First-principles data

Task: estimate the r2SCAN+rVV10 result for C14H10O8 in C2/c.
Answer: C 2p PDOS per atom integrated over occupied states 2.4, occupied C 2p band center relative to the valence band maximum -5.56 eV, H 1s PDOS per atom integrated over occupied states 0.5, occupied H 1s band center relative to the valence band maximum -5.73 eV, O 2p PDOS per atom integrated over occupied states 4.5 and occupied O 2p band center relative to the valence band maximum -4.73 eV

Task: estimate the DFT-r2SCAN result for Li<sub>20</sub>Si<sub>3</sub>P<sub>3</sub>S<sub>23</sub>Cl in Pm.
Answer: Si 3p PDOS per atom integrated over occupied states 2.2, P 3p PDOS per atom integrated over occupied states 2.8, S 3p PDOS per atom integrated over occupied states 4.9, occupied S 3p band center relative to the valence band maximum -2.14 eV, Cl 3p PDOS per atom integrated over occupied states 5.5 and occupied Cl 3p band center relative to the valence band maximum -4.41 eV

Task: estimate the DFT-r2SCAN result for La2In5Ga in Amm2.
Answer: La 5d PDOS per atom integrated over occupied states 2.3, E<sub>F</sub>-referenced center of mass of the occupied La 5d partial DOS -2.07 eV, La 4f PDOS per atom integrated over occupied states 0.1, E<sub>F</sub>-referenced center of mass of the occupied La 4f partial DOS -1.20 eV, In 5s PDOS per atom integrated over occupied states 1.1 and E<sub>F</sub>-referenced center of mass of the occupied In 5s partial DOS -5.25 eV

Task: estimate the DFT-r2SCAN result for Mg2TcN3 in P-1.
Answer: Tc 4d PDOS per atom integrated over occupied states 5.0, occupied Tc 4d band center relative to the valence band maximum -4.47 eV, N 2p PDOS per atom integrated over occupied states 4.5 and occupied N 2p band center relative to the valence band maximum -3.91 eV

Task: estimate the r2SCAN+U result for Ac2MnInO6 in C2/m.
Answer: Ac 6d PDOS per atom integrated over occupied states 1.1, occupied Ac 6d band center relative to the valence band maximum -3.74 eV, Ac 5f PDOS per atom integrated over occupied states 0.4, occupied Ac 5f band center relative to the valence band maximum -3.45 eV, O 2p PDOS per atom integrated over occupied states 4.9 and occupied O 2p band center relative to the valence band maximum -3.29 eV

Task: estimate the r2SCAN+U result for SrV(AsO4)2 in C2/m.
Answer: O 2p PDOS per atom integrated over occupied states 5.0 and occupied O 2p band center relative to the valence band maximum -3.12 eV

Task: estimate the DFT-r2SCAN result for Mn<sub>5</sub>Ir in Cmmm.
Answer: Mn 3d PDOS per atom integrated over occupied states 5.6, E<sub>F</sub>-referenced center of mass of the occupied Mn 3d partial DOS -3.42 eV, Ir 5d PDOS per atom integrated over occupied states 8.2 and E<sub>F</sub>-referenced center of mass of the occupied Ir 5d partial DOS -3.32 eV

Task: estimate the DFT-r2SCAN result for SrMoO<sub>3</sub>(HAsO<sub>4</sub>)·H<sub>2</sub>O in C2/c.
Answer: Mo 4d PDOS per atom integrated over occupied states 3.4, occupied Mo 4d band center relative to the valence band maximum -3.54 eV, H 1s PDOS per atom integrated over occupied states 0.3, occupied H 1s band center relative to the valence band maximum -6.71 eV, As 4s PDOS per atom integrated over occupied states 0.6 and occupied As 4s band center relative to the valence band maximum -8.76 eV

Q: What does r2SCAN+rVV10 give for FrPdPo in C2/m?
A: The Pd 4d PDOS per atom integrated over occupied states is 9.4, the E<sub>F</sub>-referenced center of mass of the occupied Pd 4d partial DOS is -2.30 eV, the Po 6p PDOS per atom integrated over occupied states is 4.6 and the E<sub>F</sub>-referenced center of mass of the occupied Po 6p partial DOS is -2.38 eV.

Q: What does r2SCAN+rVV10 give for Rb<sub>2</sub>KPbCl<sub>6</sub> in P2<sub>1</sub>/c?
A: The Rb 4p PDOS per atom integrated over occupied states is 6.0, the occupied Rb 4p band center relative to the valence band maximum is -9.40 eV, the K 3p PDOS per atom integrated over occupied states is 6.0, the occupied K 3p band center relative to the valence band maximum is -12.13 eV, the Pb 6s PDOS per atom integrated over occupied states is 1.7 and the occupied Pb 6s band center relative to the valence band maximum is -6.68 eV.

Task: estimate the DFT-r2SCAN result for WNi4Pt4 in I4/mmm.
Answer: W 5d PDOS per atom integrated over occupied states 4.8, E<sub>F</sub>-referenced center of mass of the occupied W 5d partial DOS -4.02 eV, Ni 3d PDOS per atom integrated over occupied states 8.8, E<sub>F</sub>-referenced center of mass of the occupied Ni 3d partial DOS -1.88 eV, Pt 5d PDOS per atom integrated over occupied states 8.9 and E<sub>F</sub>-referenced center of mass of the occupied Pt 5d partial DOS -4.13 eV

Q: What does r2SCAN+U give for Ca<sub>2</sub>MnNpO<sub>6</sub> in R-3?
A: The Mn 3d PDOS per atom integrated over occupied states is 5.1, the occupied Mn 3d band center relative to the valence band maximum is -2.83 eV, the Np 6d PDOS per atom integrated over occupied states is 1.7, the occupied Np 6d band center relative to the valence band maximum is -4.73 eV, the Np 5f PDOS per atom integrated over occupied states is 3.6 and the occupied Np 5f band center relative to the valence band maximum is -2.64 eV.